{"compound": "Hf2ZrGeO8", "space_group": "I-42m", "method": "r2SCAN meta-GGA", "ordinary index of refraction n_o (E ⊥ c)": 2.171, "refractive index for light polarized along the c axis": 2.099}